{"compound": "fluorinated α-Al2O3 (0001) surface with an F coverage of 10.2 nm⁻²", "system": "reaction Al(dmae)* + F* + Hdmae(g) → Al(dmae)2* + HF(g) (dmae = 2-dimethylaminoethoxide) at a top Al atom (originally bonded to 3 F and 3 O), reconstructed surface, 1.37 nm² cell", "method": "HSE06-D3(BJ)//r2SCAN+rVV10", "remark": "not checked against measurements; the surface has many rebuilt forms, and lower ones may exist", "reaction energy of the ligand's uptake [eV]": -0.54}
{"compound": "β-phase ZrF4(100) with a single added ZrF4 unit", "system": "reaction ZrBr3* + F* + SiBr4(g) → ZrBr4* + SiFBr3(g) at the added Zr atom (originally bonded to 6 F), 1.54 nm² surface cell", "method": "r2SCAN+rVV10", "remark": "not checked against measurements; a state may be metastable", "reaction energy of the ligand's uptake [eV]": -0.01}
{"compound": "ScF3(100) at its fivefold site", "system": "reaction ScI* + F* + HI(g) → ScI2* + HF(g) at a top Sc atom (originally bonded to 5 F), 1.62 nm² surface cell", "method": "rev-vdW-DF2//r2SCAN+rVV10", "remark": "not checked against measurements; a state may be metastable; includes a rearrangement of the surface", "reaction energy of the ligand's uptake [eV]": 0.34}
{"compound": "amorphous GaF3 model", "system": "reaction Ga(NH3)* + NH3(g) → Ga(NH3)2* at a top Ga atom (originally bonded to 5 F), 1.39 nm² surface cell", "method": "r2SCAN+rVV10", "remark": "not checked against measurements; one site of one small amorphous model", "reaction energy of the ligand's uptake [eV]": -1.91}
{"compound": "(001) CuCl2 surface", "system": "reaction Cu(PEt3)* + PEt3(g) → Cu(PEt3)2* at a top Cu atom (originally bonded to 4 Cl), 1.67 nm² surface cell", "method": "r2SCAN+rVV10", "remark": "not checked against measurements; a lower magnetic state may exist; a state may be metastable; a structure isn't fully relaxed; another spin state is close in energy; includes a change of distant moments; its electronic state is in doubt", "reaction energy of the ligand's uptake [eV]": -1.20}
{"compound": "(010) YF3 surface", "system": "reaction Y* + F* + HBr(g) → YBr* + HF(g) at a top Y atom (originally bonded to 8 F), 1.66 nm² surface cell", "method": "ωB97M-V//r2SCAN+rVV10", "remark": "not checked against measurements", "reaction energy of the ligand's uptake [eV]": 0.03}
{"compound": "AlN(0001) with 75 % F coverage relative to top-layer Al", "system": "reaction Al(OCH3)* + F* + CH3OH(g) → Al(OCH3)2* + HF(g) at a top Al atom (originally bonded to 3 N and 3 F), 1.33 nm² surface cell", "method": "r2SCAN+rVV10", "remark": "not checked against measurements; a state may be metastable; the polar slab has an unscreened field", "reaction energy of the ligand's uptake [eV]": -0.03}
{"compound": "ZrO2(-111) (monoclinic, fluorinated surface, 18.0 F/nm²)", "system": "reaction Zr(Me2amd)* + F* + H(Me2amd)(g) → Zr(Me2amd)2* + HF(g) (Me2amd = N,N'-dimethylacetamidinate) at a top Zr atom (originally bonded to 6 F; already out on the surface, 6.4 Å from its lattice site), reconstructed surface, 1.33 nm² cell", "method": "HSE06-D3(BJ)//r2SCAN+rVV10", "remark": "not checked against measurements; includes a rearrangement of the surface; the last uptake includes an O atom's return to its site; the surface has many rebuilt forms, and lower ones may exist; the surface is metastable, as it has a lower form", "reaction energy of the ligand's uptake [eV]": -0.56}
{"compound": "alpha-PdCl2(110)", "system": "reaction Pd* + Cl* + CH3OH(g) → Pd(OCH3)* + HCl(g) at a top Pd atom (originally bonded to 4 Cl), 1.55 nm² surface cell", "method": "r2SCAN+rVV10", "remark": "not checked against measurements", "reaction energy of the ligand's uptake [eV]": 0.57}
{"compound": "(110) MgF2 surface", "system": "reaction Mg* + PEt3(g) → Mg(PEt3)* at a top Mg atom (originally bonded to 5 F), 1.58 nm² surface cell", "method": "ωB97M-V//r2SCAN+rVV10", "remark": "not checked against measurements", "reaction energy of the ligand's uptake [eV]": -1.64}
{"compound": "sixfold-coordinated site on the α-AlF3 (01-12) surface", "system": "reaction Al* + F* + NH3(g) → Al(NH2)* + HF(g) at a top Al atom (originally bonded to 6 F), 1.92 nm² surface cell", "method": "rev-vdW-DF2//r2SCAN+rVV10", "remark": "not checked against measurements", "reaction energy of the ligand's uptake [eV]": 0.42}
{"compound": "GaN(0001), with three Cl for every four top Ga atoms", "system": "reaction Ga* + Cl* + CH3COOH(g) → Ga(CH3COO)* + HCl(g) at a top Ga atom (originally bonded to 3 N and 2 Cl), 1.05 nm² cell", "method": "ωB97M-V//r2SCAN+rVV10", "remark": "not checked against measurements; the polar slab has an unscreened field", "reaction energy of the ligand's uptake [eV]": -0.94}
{"compound": "clean (111) surface of bixbyite Sc2O3", "system": "reaction Sc(CH3COO)* + CH3COOH(g) → Sc(CH3COO)2* + H* (on O) at a top Sc atom (originally bonded to 5 O), 1.67 nm² surface cell", "method": "RPBE//r2SCAN+rVV10", "remark": "not checked against measurements; a state may be metastable", "reaction energy of the ligand's uptake [eV]": -1.14}
{"compound": "clean (111) surface of bixbyite In2O3", "system": "reaction In(OiPr)* + iPrOH(g) → In(OiPr)2* + H* (on O) at a top In atom (originally bonded to 5 O), 1.78 nm² surface cell", "method": "ωB97M-V//r2SCAN+rVV10", "remark": "not checked against measurements; a state may be metastable", "reaction energy of the ligand's uptake [eV]": -1.01}
{"compound": "(111) CdF2 surface", "system": "reaction CdCl* + F* + SiCl4(g) → CdCl2* + SiFCl3(g) at a top Cd atom (originally bonded to 7 F), 1.50 nm² surface cell", "method": "rev-vdW-DF2//r2SCAN+rVV10", "remark": "not checked against measurements", "reaction energy of the ligand's uptake [eV]": -1.17}
{"compound": "(01-12) InF3 surface", "system": "reaction In(acnac)* + F* + Hacnac(g) → In(acnac)2* + HF(g) (acnac = 4-iminopent-2-en-2-olate) at a top In atom (originally bonded to 6 F), 1.17 nm² surface cell", "method": "rev-vdW-DF2//r2SCAN+rVV10", "remark": "not checked against measurements; a state may be metastable; crowded by its periodic images", "reaction energy of the ligand's uptake [eV]": -0.07}
{"compound": "HfF4(100)", "system": "reaction Hf* + N2H4(g) → Hf(N2H4)* at a top Hf atom (originally bonded to 6 F), 1.52 nm² cell", "method": "rev-vdW-DF2//r2SCAN+rVV10", "remark": "not checked against measurements", "reaction energy of the ligand's uptake [eV]": -1.77}
{"compound": "bare r-TiO2(110) (r = rutile)", "system": "reaction Ti(Me2amd)2* + H(Me2amd)(g) → Ti(Me2amd)3* + H* (on O) (Me2amd = N,N'-dimethylacetamidinate) at a top Ti atom (originally bonded to 5 O), 1.15 nm² surface cell", "method": "r2SCAN+rVV10", "remark": "not checked against measurements; a state may be metastable; crowded by its periodic images; sensitive to the slab's thickness", "reaction energy of the ligand's uptake [eV]": 0.66}
{"compound": "FeF3(01-12) at its fivefold site", "system": "reaction FeCl* + F* + SiCl4(g) → FeCl2* + SiFCl3(g) at a top Fe atom (originally bonded to 5 F), 1.33 nm² surface cell", "method": "r2SCAN+rVV10", "remark": "not checked against measurements; a state may be metastable", "reaction energy of the ligand's uptake [eV]": -0.41}
{"compound": "fluorinated β-Ga2O3(010), with 11.6 F per nm²", "system": "reaction Ga(CF3COO)* + F* + CF3COOH(g) → Ga(CF3COO)2* + HF(g) at a top Ga atom (originally bonded to 3 F and 2 O), 1.37 nm² cell", "method": "r2SCAN+rVV10", "remark": "not checked against measurements; the surface is metastable, as it has a lower form", "reaction energy of the ligand's uptake [eV]": -0.45}
{"compound": "β-phase ZrF4(-111)", "system": "reaction ZrI2* + F* + SiI4(g) → ZrI3* + SiFI3(g) at a top Zr atom (originally bonded to 6 F), 1.80 nm² surface cell", "method": "RPBE//r2SCAN+rVV10", "remark": "not checked against measurements", "reaction energy of the ligand's uptake [eV]": 0.33}
{"compound": "FeCl2(10-14)", "system": "reaction FeI* + Cl* + HI(g) → FeI2* + HCl(g) at a top Fe atom (originally bonded to 5 Cl), 1.50 nm² cell", "method": "rev-vdW-DF2//r2SCAN+rVV10", "remark": "not checked against measurements; its electronic state is in doubt", "reaction energy of the ligand's uptake [eV]": -0.20}
{"compound": "bare r-GeO2(110) (r = rutile)", "system": "reaction Ge(acac)* + Hacac(g) → Ge(acac)2* + H* (on O) at a top Ge atom (originally bonded to 5 O), 1.43 nm² surface cell", "method": "HSE06-D3(BJ)//r2SCAN+rVV10", "remark": "not checked against measurements; a state may be metastable; sensitive to the slab's thickness", "reaction energy of the ligand's uptake [eV]": 0.25}
{"compound": "(10-14) MnCl2 surface", "system": "reaction Mn* + Cl* + H2(g) → MnH* + HCl(g) at a top Mn atom (originally bonded to 5 Cl), 1.58 nm² surface cell", "method": "ωB97M-V//r2SCAN+rVV10", "remark": "not checked against measurements", "reaction energy of the ligand's uptake [eV]": 1.97}